Computed values

At the r²SCAN level, Ca2PdAuAl4 (space group Amm2) shows an ε_2^inter(3 eV) of 14 and an ε_2^inter(5 eV) of 4.4. At the r²SCAN+U+rVV10 shifted to the HSE06 gap level, KLiFeCl4 (space group P21) shows a refractive index n (λ → ∞) of 1.73, an electronic contribution to the dielectric constant of 3.00, an index of refraction n for 589 nm light of 1.76, a birefringence Δn at long wavelengths of 0.022, a double refraction for 589 nm light of 0.025 and an Abbe's number of 36. According to r²SCAN, monoclinic Ba₂Ir₂GaSn₃ (space group Cm) has an E_f of -0.60 eV per atom. At the r²SCAN level, tetragonal TaNbSi₂Sb₂ (space group P4mm) shows a density of states at the Fermi energy including spin-orbit interaction of 0.16 per eV per atom. According to r²SCAN+rVV10 shifted to the HSE06 gap, monoclinic C₁₄H₁₂ClCuN₂O₄ (space group C2/c) has a refractive index n (λ → ∞) of 1.82, an electronic contribution to the dielectric constant of 3.33, an index of refraction n for 589 nm light of 1.91, a birefringence Δn at long wavelengths of 0.427, a double refraction for 589 nm light of 0.541 and a direct absorption edge (α = 1 μm⁻¹) of 2.49 eV. At the r²SCAN level, CaYIn4 (space group Pmmm) shows a reflectance trough wavelength of 400 nm and a reflectivity at the dip wavelength of 56 %. At the r²SCAN level, tetragonal Pd₃Te (space group I4̄) shows an elastic constant C11 of 150 GPa, an elastic constant C12 of 124 GPa, an elastic constant C13 of 128 GPa, an elastic constant C33 of 166 GPa, an elastic constant C44 of 6.9 GPa and an elastic constant C66 of 21.2 GPa. At the r²SCAN+U+rVV10 level, KMnVCl6 (space group P312) shows a conduction-band density-of-states effective mass of 2.7 m_0, a N_c at 300 K of 1.1e+20 cm^-3, a ΔE to next CB (same spin) of 1.69 eV, an energy separation to the opposite-spin conduction band minimum of 1.30 eV, a m_h of 5.0 m_0 and a valence-band density-of-states effective mass of 3.7 m_0. According to r²SCAN, orthorhombic RaSrAl₄O₈ (space group Imm2) has a ⟨q_Bader⟩(Ra) of 1.67 e, a ⟨q_Bader⟩(Sr) of 1.65 e, a ⟨q_Bader⟩(Al) of 2.56 e and a ⟨q_Bader⟩(O) of -1.69 e. According to r²SCAN, tetragonal CaPd₄Si₃ (space group P4/mmm) has a principal EFG component V_zz at the Ca site of -0.41 ×10²¹ V/m², an asymmetry parameter of the electric field gradient at Ca of 0.00, an absolute value of the nuclear quadrupole coupling constant of calcium of 0.401 MHz, a highest nuclear quadrupole resonance frequency of calcium of 0.086 MHz, a principal EFG component V_zz at the Pd site of 0.83 ×10²¹ V/m² and an asymmetry parameter of the electric field gradient at Pd of 0.35. At the r²SCAN level, monoclinic La₂Ir₂In₃ (space group C2/m) shows a principal EFG component V_zz at the La site of -12.5 ×10²¹ V/m², an asymmetry parameter of the electric field gradient at La of 0.45, an absolute value of the nuclear quadrupole coupling constant of lanthanum of 62.4 MHz and a highest nuclear quadrupole resonance frequency of lanthanum of 13.1 MHz. At the r²SCAN level, Ti6GaGe (space group P-6m2) (remark: metallic, and in good metals electrons carry most of the heat) shows a ratio of bulk modulus to shear modulus of 3.91, a longitudinal wave speed c_L of 5.62 km s⁻¹, a shear sound velocity of 2.46 km s⁻¹, a v_m of 2.77 km s⁻¹, a Θ_D of 328 K and a κ_L,min of 0.92 W/(m K). According to r²SCAN, rhombohedral Na₄CeHo₃S₈ (space group R3̄m) (remark: 4f levels left out) has a calculated bandgap energy of 0.69 eV. According to r²SCAN+rVV10, monoclinic Cu₂Al₂Te₃S (space group C2) has a CBM effective mass of 0.26 m_0. At the r²SCAN+U level, monoclinic Ba₃Fe₂Ge₄O₁₄ (space group C2) shows an elastic constant C44 of 50.1 GPa, an elastic constant C55 of 47.7 GPa, an elastic constant C66 of 30.3 GPa, an elastic constant C15 of 6.5 GPa, an elastic constant C25 of -21.7 GPa and an elastic constant C35 of 3.0 GPa. According to r²SCAN, orthorhombic GdNi (space group Cmcm) has a worst-axis resistivity scaling figure of merit ρ_0 × λ of 20.2 ×10⁻¹⁶ Ω m² and a spin polarization of the current of -11 %. According to r²SCAN+rVV10, WMoTeSe2S (space group P3m1) has a first-neighbor distance r(Mo–S) of 2.44 Å, a first-neighbor distance r(Mo–Se) of 2.53 Å, a first-neighbor distance r(W–Se) of 2.54 Å and a first-neighbor distance r(W–Te) of 2.69 Å. At the r²SCAN level, TaMnRuPt (space group Pmmm) shows an absolute value of the nuclear quadrupole coupling constant of manganese of 3.94 MHz, a highest nuclear quadrupole resonance frequency of manganese of 1.13 MHz, a principal EFG component V_zz at the Ru site of -4.38 ×10²¹ V/m², an asymmetry parameter of the electric field gradient at Ru of 0.68, an absolute value of the nuclear quadrupole coupling constant of ruthenium of 48.7 MHz and a highest nuclear quadrupole resonance frequency of ruthenium of 13.6 MHz. At the GW (G₀W₀@HSE06) level, Cu2HgSnTeS3 (space group Cm) shows a quasi-particle pole strength at the valence band top of 0.72 and a quasiparticle renormalization factor Z at the CBM of 0.76. At the r²SCAN level, trigonal K₂HgF₆ (space group P3̄m1) shows a volume per atom of 15.5 Å³/atom. According to r²SCAN+rVV10, tetragonal PbHgO (space group P4/nmm) has a first-neighbor distance r(Pb–O) of 2.32 Å and a distance between nearest mercury atoms of 3.25 Å. According to r²SCAN+U, monoclinic Sr₂MnHfO₆ (space group C2/m) has a first-neighbor distance r(Mn–O) of 1.90 Å, a first-neighbor distance r(Hf–O) of 2.06 Å and a first-neighbor distance r(Sr–O) of 2.60 Å. At the r²SCAN level, tetragonal ordered Nb₂W₂.₅Mo₀.₅ (space group P4/mmm) shows a C_abs/V of a small sphere in water (400–700 nm) of 12 μm²/μm³ and a C_abs/V of a small sphere in water (700–1350 nm) of 4.1 μm²/μm³. According to r²SCAN, monoclinic Sc₃Hf₄N₈ (space group C2/m) has a bare conduction-electron plasma energy E_p of 3.91 eV, a smallest eigenvalue of the unscreened plasma frequency tensor of 3.60 eV, an energy of the lowest plasmon mode of 1.48 eV, an energy width of the transparent range above the plasmon of 0.97 eV, a solar absorptance of an opaque sample of 64 % and a T_lum (film thickness 10 nm) of 73 %.